compound, symmetry, system, functional, remark, result, measured
orthorhombic Mn2Fe2CoNi3, "Fmmm, orthorhombic", -, DFT-PBEsol, "doubtful: the cells may differ in a second way, such as a distortion that only some of them made, so their differences needn't come from the stated change", "theoretical density 8.870 g/cm3; average distance from each atom to its closest neighbor 2.470 Å; lattice constant a 6.984 Å; lattice constant b 6.988 Å; lattice parameter c 7.005 Å; ⟨dNN⟩ (Co site, 12-fold coordination) 2.472 Å", -
orthorhombic Ag2HgGeTe4, "Pmn21, orthorhombic", -, DFT-r2SCAN, -, "theoretical density 6.434 g/cm3; average distance from each atom to its closest neighbor 2.678 Å; lattice constant a 8.927 Å; lattice constant b 7.780 Å; lattice parameter c 7.427 Å; ⟨dNN⟩ (Te site, 4-fold coordination) 2.762 Å", -
Lu2OIBr, C2/m, -, r²SCAN+D3(BJ), -, theoretical density 7.372 g/cm3; average distance from each atom to its closest neighbor 2.491 Å; lattice constant a 20.36 Å; lattice constant b 3.860 Å; lattice parameter c 6.566 Å; cell angle beta (conventional cell) 91.18 deg, -
cubic potassium orthomolybdate, "Fd-3m, cubic", -, DFT-HSE06, -, "theoretical density 3.171 g/cm3; average distance from each atom to its closest neighbor 2.045 Å; lattice constant a 9.992 Å; ⟨dNN⟩ (K site, 6-fold coordination) 2.748 Å", "K2MoO4 (monoclinic, C2/m): density = 3.105 g/cm³ (X-ray powder diffraction)"
monoclinic AgCuGa2Te3Se, "Cm, monoclinic", -, DFT-r2SCAN, -, theoretical density 5.837 g/cm3; average distance from each atom to its closest neighbor 2.513 Å, -
tetragonal Ca2Au3As4, "P4mm, tetragonal", -, DFT-r2SCAN, -, theoretical density 8.370 g/cm3; average distance from each atom to its closest neighbor 2.742 Å; lattice constant a 4.217 Å; lattice parameter c 10.83 Å; mean first-shell distance at the Au site 2.671 Å, -
CoGaO3, P63/mmc, -, DFT-r2SCAN, -, "theoretical density 6.057 g/cm3; average distance from each atom to its closest neighbor 1.912 Å; lattice constant a 3.093 Å; lattice parameter c 11.69 Å; ⟨dNN⟩ (Co site, 6-fold coordination) 1.996 Å", -
trigonal CsZnCoH6, "P312, trigonal", -, DFT-PBEsol, -, "theoretical density 4.120 g/cm3; average distance from each atom to its closest neighbor 1.703 Å; lattice constant a 4.419 Å; lattice parameter c 6.275 Å; ⟨dNN⟩ (Cs site, 6-fold coordination) 2.744 Å", -
orthorhombic HfGe, "Immm, orthorhombic", -, DFT-r2SCAN, -, "theoretical density 10.99 g/cm3; average distance from each atom to its closest neighbor 2.687 Å; lattice constant a 3.170 Å; lattice constant b 5.675 Å; lattice parameter c 8.436 Å; ⟨dNN⟩ (Hf site, 6-fold coordination) 2.808 Å", -
orthorhombic LiHg2InS4, "Pmn21, orthorhombic", -, DFT-r2SCAN, -, "theoretical density 5.541 g/cm3; average distance from each atom to its closest neighbor 2.475 Å; lattice constant a 8.239 Å; lattice constant b 7.072 Å; lattice parameter c 6.698 Å; ⟨dNN⟩ (Li site, 4-fold coordination) 2.443 Å", -
PtFeP2, P21/m, -, DFT-PBEsol, -, theoretical density 10.06 g/cm3; average distance from each atom to its closest neighbor 2.252 Å; lattice constant a 5.284 Å; lattice constant b 3.448 Å; lattice parameter c 5.671 Å; cell angle beta (conventional cell) 91.30 deg, -
SrAgGe3, I4mm, -, DFT-PBEsol, -, "theoretical density 6.413 g/cm3; average distance from each atom to its closest neighbor 2.742 Å; lattice constant a 4.530 Å; lattice parameter c 10.43 Å; ⟨dNN⟩ (Ag site, 5-fold coordination) 2.597 Å", -
Mg2Pd6B, Fm-3m, +1.5% uniaxial strain along [110], DFT-r2SCAN, -, theoretical density 8.809 g/cm3; average distance from each atom to its closest neighbor 2.241 Å; shortest Mg–X distance (X in the first shell) 2.845 Å; longest Mg bond length in the first coordination shell 2.893 Å; average strain perpendicular to the loading direction -0.490 %, -
monoclinic MgGa2Se3Te, "C2, monoclinic", -, DFT-HSE06, -, theoretical density 4.575 g/cm3; average distance from each atom to its closest neighbor 2.478 Å; lattice constant a 8.236 Å; lattice constant b 11.08 Å; lattice parameter c 8.408 Å; cell angle beta (conventional cell) 90.92 deg, -
monoclinic Mg5Sn2, "C2/m, monoclinic", -, DFT-PBEsol, -, theoretical density 3.790 g/cm3; average distance from each atom to its closest neighbor 3.093 Å; lattice constant a 10.07 Å; lattice constant b 4.377 Å; lattice parameter c 7.170 Å; cell angle beta (conventional cell) 95.67 deg, -
YbAu2, P6/mmm, -, DFT-r2SCAN, -, "theoretical density 14.75 g/cm3; average distance from each atom to its closest neighbor 2.856 Å; lattice constant a 4.665 Å; lattice parameter c 3.385 Å; ⟨dNN⟩ (Yb site, 12-fold coordination) 3.181 Å", -